We ran a collision-limit estimate on ωB97M(2)//PBE0-D3(BJ) on the gas-phase reaction Sb(vinyl)3 → Sb(vinyl)2 + vinyl (remark: not checked against measurements) and found that its upper-bound log10 k(p→∞) at 200 °C, with k in s⁻¹ is -11.5, its upper-bound log10 k(p→∞) at 300 °C, with k in s⁻¹ is -6.2 and its upper-bound log10 k(p→∞) at 400 °C, with k in s⁻¹ is -2.5. When the gas-phase reaction Pb(NEt2)4 → Pb(NEt2)3 + NEt2 is calculated with a collision-limit estimate on PBE0-D3(BJ) (remark: not checked against measurements; at the collision or kT/h limit), the upper-bound log10 k(p→∞) at 400 °C, with k in s⁻¹ is 13.1. When the gas-phase reaction AuCl(vtms) → AuCl + SiMe3(vinyl) (vtms: vinyltrimethylsilane) is calculated with a collision-limit estimate on ωB97M-V//PBE0-D3(BJ) (remark: not checked against measurements), the upper-bound log10 k(p→∞) at 200 °C, with k in s⁻¹ is -3.9, the upper-bound log10 k(p→∞) at 300 °C, with k in s⁻¹ is 0.0 and the upper-bound log10 k(p→∞) at 400 °C, with k in s⁻¹ is 2.7. When the gas-phase reaction Al(CH2Ph)Cl2 → AlCl2 + CH2Ph is calculated with a collision-limit estimate on r2SCAN-D4//PBE0-D3(BJ) (remark: not checked against measurements), the upper-bound log10 k(p→∞) at 200 °C, with k in s⁻¹ is -9.9, the upper-bound log10 k(p→∞) at 300 °C, with k in s⁻¹ is -4.8 and the upper-bound log10 k(p→∞) at 400 °C, with k in s⁻¹ is -1.2. When the gas-phase reaction LaCl2 → LaCl + Cl is calculated with a collision-limit estimate on ωB97M(2)//PBE0-D3(BJ) (remark: not checked against measurements; a ground state's spin is unsure), the upper-bound log10 k(p→∞) at 200 °C, with k in s⁻¹ is -40.0, the upper-bound log10 k(p→∞) at 300 °C, with k in s⁻¹ is -30.3 and the upper-bound log10 k(p→∞) at 400 °C, with k in s⁻¹ is -23.5. We ran a collision-limit estimate on ωB97M(2)//PBE0-D3(BJ) on the gas-phase reaction SnCl3(dmae) → SnCl3 + dmae (dmae: 2-dimethylaminoethoxo) (remark: not checked against measurements) and found that its upper-bound log10 k(p→∞) at 200 °C, with k in s⁻¹ is -20.8, its upper-bound log10 k(p→∞) at 300 °C, with k in s⁻¹ is -13.5 and its upper-bound log10 k(p→∞) at 400 °C, with k in s⁻¹ is -8.4. When the gas-phase reaction Bi(SiH3)3 → Bi(SiH3)2 + SiH3 is calculated with a collision-limit estimate on ωB97M-V//PBE0-D3(BJ) (remark: not checked against measurements), the upper-bound log10 k(p→∞) at 200 °C, with k in s⁻¹ is -6.3, the upper-bound log10 k(p→∞) at 300 °C, with k in s⁻¹ is -2.0 and the upper-bound log10 k(p→∞) at 400 °C, with k in s⁻¹ is 1.0. When the gas-phase reaction GeMe3(OMe) → GeMe2(OMe) + Me is calculated with a collision-limit estimate on ωB97M-V//PBE0-D3(BJ) (remark: not checked against measurements), the upper-bound log10 k(p→∞) at 200 °C, with k in s⁻¹ is -18.1, the upper-bound log10 k(p→∞) at 300 °C, with k in s⁻¹ is -11.7 and the upper-bound log10 k(p→∞) at 400 °C, with k in s⁻¹ is -7.2. When the gas-phase reaction HfCl4(PMe3) → HfCl4 + PMe3 is calculated with a collision-limit estimate on CCSD(T)//PBE0-D3(BJ) (remark: not checked against measurements), the upper-bound log10 k(p→∞) at 200 °C, with k in s⁻¹ is 7.5, the upper-bound log10 k(p→∞) at 300 °C, with k in s⁻¹ is 9.3 and the upper-bound log10 k(p→∞) at 400 °C, with k in s⁻¹ is 10.7. When the gas-phase reaction HfH(NMe2)3 → Hf(NMe2)3 + H is calculated with a collision-limit estimate on PBE0-D3(BJ) (remark: not checked against measurements), the upper-bound log10 k(p→∞) at 200 °C, with k in s⁻¹ is -19.9, the upper-bound log10 k(p→∞) at 300 °C, with k in s⁻¹ is -13.5 and the upper-bound log10 k(p→∞) at 400 °C, with k in s⁻¹ is -9.0. When the gas-phase reaction [GeBr2]2 → 2 GeBr2 is calculated with a collision-limit estimate on PBE0-D3(BJ) (remark: not checked against measurements), the upper-bound log10 k(p→∞) at 200 °C, with k in s⁻¹ is 8.9, the upper-bound log10 k(p→∞) at 300 °C, with k in s⁻¹ is 10.6 and the upper-bound log10 k(p→∞) at 400 °C, with k in s⁻¹ is 11.8. We ran a collision-limit estimate on ωB97M-V//PBE0-D3(BJ) on the gas-phase reaction MgCp(OSiMe3) → MgCp + OSiMe3 (remark: not checked against measurements) and found that its upper-bound log10 k(p→∞) at 200 °C, with k in s⁻¹ is -34.6, its upper-bound log10 k(p→∞) at 300 °C, with k in s⁻¹ is -25.2 and its upper-bound log10 k(p→∞) at 400 °C, with k in s⁻¹ is -18.5. We ran a collision-limit estimate on r2SCAN-D4//PBE0-D3(BJ) on the gas-phase reaction Sb(SiMe3)3 → Sb(SiMe3)2 + SiMe3 (remark: not checked against measurements) and found that its upper-bound log10 k(p→∞) at 200 °C, with k in s⁻¹ is -6.9, its upper-bound log10 k(p→∞) at 300 °C, with k in s⁻¹ is -2.1 and its upper-bound log10 k(p→∞) at 400 °C, with k in s⁻¹ is 1.2. We ran a collision-limit estimate on CCSD(T)//PBE0-D3(BJ) on the gas-phase reaction AuF → Au + F (remark: not checked against measurements) and found that its upper-bound log10 k(p→∞) at 200 °C, with k in s⁻¹ is -16.8, its upper-bound log10 k(p→∞) at 300 °C, with k in s⁻¹ is -11.2 and its upper-bound log10 k(p→∞) at 400 °C, with k in s⁻¹ is -7.3. We ran a collision-limit estimate on ωB97M(2)//PBE0-D3(BJ) on the gas-phase reaction B(OH)2 → B(OH) + OH (remark: not checked against measurements) and found that its upper-bound log10 k(p→∞) at 200 °C, with k in s⁻¹ is -27.4, its upper-bound log10 k(p→∞) at 300 °C, with k in s⁻¹ is -19.5 and its upper-bound log10 k(p→∞) at 400 °C, with k in s⁻¹ is -14.0. When the gas-phase reaction Ag(nacnac) → Ag + nacnac (nacnac: N,N'-dimethyl-2,4-pentanediiminato) is calculated with a collision-limit estimate on r2SCAN-D4//PBE0-D3(BJ) (remark: not checked against measurements), the upper-bound log10 k(p→∞) at 200 °C, with k in s⁻¹ is -4.9, the upper-bound log10 k(p→∞) at 300 °C, with k in s⁻¹ is -0.9 and the upper-bound log10 k(p→∞) at 400 °C, with k in s⁻¹ is 1.8. When the gas-phase reaction NH2Br → NH2 + Br is calculated with a collision-limit estimate on r2SCAN-D4//PBE0-D3(BJ) (remark: not checked against measurements), the upper-bound log10 k(p→∞) at 200 °C, with k in s⁻¹ is -6.2, the upper-bound log10 k(p→∞) at 300 °C, with k in s⁻¹ is -2.3 and the upper-bound log10 k(p→∞) at 400 °C, with k in s⁻¹ is 0.5. We ran a collision-limit estimate on CCSD(T)//PBE0-D3(BJ) on the gas-phase reaction Mg(tBu)Cl → MgCl + tBu (remark: not checked against measurements) and found that its upper-bound log10 k(p→∞) at 200 °C, with k in s⁻¹ is -3.9, its upper-bound log10 k(p→∞) at 300 °C, with k in s⁻¹ is 0.1 and its upper-bound log10 k(p→∞) at 400 °C, with k in s⁻¹ is 2.9. We ran a collision-limit estimate on ωB97M-V//PBE0-D3(BJ) on the gas-phase reaction [ZnMe(SH)]2 → 2 ZnMe(SH) (remark: not checked against measurements) and found that its upper-bound log10 k(p→∞) at 200 °C, with k in s⁻¹ is 10.2, its upper-bound log10 k(p→∞) at 300 °C, with k in s⁻¹ is 11.6 and its upper-bound log10 k(p→∞) at 400 °C, with k in s⁻¹ is 12.6. We ran a collision-limit estimate on r2SCAN-D4//PBE0-D3(BJ) on the gas-phase reaction Ti(nBu)Cl3 → TiCl3 + nBu (remark: not checked against measurements) and found that its upper-bound log10 k(p→∞) at 200 °C, with k in s⁻¹ is -4.0, its upper-bound log10 k(p→∞) at 300 °C, with k in s⁻¹ is 0.1 and its upper-bound log10 k(p→∞) at 400 °C, with k in s⁻¹ is 3.0. When the gas-phase reaction SiCl3(NHiPr) → SiCl3 + NHiPr is calculated with a collision-limit estimate on ωB97M-V//PBE0-D3(BJ) (remark: not checked against measurements), the upper-bound log10 k(p→∞) at 200 °C, with k in s⁻¹ is -29.2, the upper-bound log10 k(p→∞) at 300 °C, with k in s⁻¹ is -20.6 and the upper-bound log10 k(p→∞) at 400 °C, with k in s⁻¹ is -14.5. When the gas-phase reaction [InH2Et]2 → 2 InH2Et is calculated with a collision-limit estimate on CCSD(T)//PBE0-D3(BJ) (remark: not checked against measurements), the upper-bound log10 k(p→∞) at 200 °C, with k in s⁻¹ is 8.0, the upper-bound log10 k(p→∞) at 300 °C, with k in s⁻¹ is 10.1 and the upper-bound log10 k(p→∞) at 400 °C, with k in s⁻¹ is 11.5. When the gas-phase reaction HfF4(OMe2) → HfF4 + Me2O is calculated with a collision-limit estimate on r2SCAN-D4//PBE0-D3(BJ) (remark: not checked against measurements), the upper-bound log10 k(p→∞) at 200 °C, with k in s⁻¹ is 8.1, the upper-bound log10 k(p→∞) at 300 °C, with k in s⁻¹ is 9.7 and the upper-bound log10 k(p→∞) at 400 °C, with k in s⁻¹ is 10.8. We ran a collision-limit estimate on CCSD(T)//PBE0-D3(BJ) on the gas-phase reaction AlCl2(SH) → AlCl2 + SH (remark: not checked against measurements) and found that its upper-bound log10 k(p→∞) at 200 °C, with k in s⁻¹ is -25.3, its upper-bound log10 k(p→∞) at 300 °C, with k in s⁻¹ is -17.9 and its upper-bound log10 k(p→∞) at 400 °C, with k in s⁻¹ is -12.6. We ran a collision-limit estimate on ωB97M-V//PBE0-D3(BJ) on the gas-phase reaction Zr(NH2)3(NMe2) → Zr(NH2)2(NMe2) + NH2 (remark: not checked against measurements) and found that its upper-bound log10 k(p→∞) at 200 °C, with k in s⁻¹ is -28.0, its upper-bound log10 k(p→∞) at 300 °C, with k in s⁻¹ is -20.1 and its upper-bound log10 k(p→∞) at 400 °C, with k in s⁻¹ is -14.5. We ran a collision-limit estimate on PBE0-D3(BJ) on the gas-phase reaction Pb(NMe2)4 → Pb(NMe2)3 + NMe2 (remark: not checked against measurements; at the collision or kT/h limit) and found that its upper-bound log10 k(p→∞) at 300 °C, with k in s⁻¹ is 13.1 and its upper-bound log10 k(p→∞) at 400 °C, with k in s⁻¹ is 13.1. We ran a collision-limit estimate on CCSD(T)//PBE0-D3(BJ) on the gas-phase reaction Zr(nPr)4 → Zr(nPr)3 + nPr (remark: not checked against measurements) and found that its upper-bound log10 k(p→∞) at 200 °C, with k in s⁻¹ is -12.9, its upper-bound log10 k(p→∞) at 300 °C, with k in s⁻¹ is -7.1 and its upper-bound log10 k(p→∞) at 400 °C, with k in s⁻¹ is -3.0. When the gas-phase reaction AuMe3(NMe3) → AuMe3 + NMe3 is calculated with a collision-limit estimate on ωB97M(2)//PBE0-D3(BJ) (remark: not checked against measurements), the upper-bound log10 k(p→∞) at 200 °C, with k in s⁻¹ is 4.8, the upper-bound log10 k(p→∞) at 300 °C, with k in s⁻¹ is 7.2 and the upper-bound log10 k(p→∞) at 400 °C, with k in s⁻¹ is 8.8. When the gas-phase reaction ZrCp2(NMe2)2 → ZrCp2(NMe2) + NMe2 is calculated with a collision-limit estimate on r2SCAN-D4//PBE0-D3(BJ) (remark: not checked against measurements), the upper-bound log10 k(p→∞) at 200 °C, with k in s⁻¹ is -9.0, the upper-bound log10 k(p→∞) at 300 °C, with k in s⁻¹ is -3.9 and the upper-bound log10 k(p→∞) at 400 °C, with k in s⁻¹ is -0.4. When the gas-phase reaction AsH2(OMe) → AsH2 + OMe is calculated with a collision-limit estimate on r2SCAN-D4//PBE0-D3(BJ) (remark: not checked against measurements), the upper-bound log10 k(p→∞) at 200 °C, with k in s⁻¹ is -9.6, the upper-bound log10 k(p→∞) at 300 °C, with k in s⁻¹ is -4.8 and the upper-bound log10 k(p→∞) at 400 °C, with k in s⁻¹ is -1.4. When the gas-phase reaction GeH3(OSiMe3) → GeH3 + OSiMe3 is calculated with a collision-limit estimate on ωB97M-V//PBE0-D3(BJ) (remark: not checked against measurements), the upper-bound log10 k(p→∞) at 200 °C, with k in s⁻¹ is -28.9, the upper-bound log10 k(p→∞) at 300 °C, with k in s⁻¹ is -20.7 and the upper-bound log10 k(p→∞) at 400 °C, with k in s⁻¹ is -14.9. We ran a collision-limit estimate on PBE0-D3(BJ) on the gas-phase reaction WEt5 → WEt4 + Et (remark: not checked against measurements) and found that its upper-bound log10 k(p→∞) at 200 °C, with k in s⁻¹ is 4.2, its upper-bound log10 k(p→∞) at 300 °C, with k in s⁻¹ is 6.9 and its upper-bound log10 k(p→∞) at 400 °C, with k in s⁻¹ is 8.9.